r²SCAN+rVV10 predicts that a surface Ni atom (bonded to 4 Si, and to N of the adsorbate; 0.7 Å above the adsorbate-free surface's top heavy atom) beside intact adsorbed Ta(NtBu)(NEt2)3 on pristine NiSi(010) in the Pnma setting with b as the smallest lattice parameter (at a coverage of 0.44/nm²) (remark: the thin slab distorts; the surface is metastable, as it has a lower form) has a shortest Ni-Si bond distance of 2.28 angstrom, a longest Ni–Si bond length of 2.42 angstrom and a surface–adsorbate Ni–N bond length of 2.10 angstrom.